Simulation summary

Within DFT-LDA, ordered Hf0.25Zr0.75C (#221) (remark: doubtful: it includes the strain energy of another functional's geometry) is found to have an alloy formation enthalpy from the Fm-3m parent compounds ZrC and HfC of 4.270 meV per atom.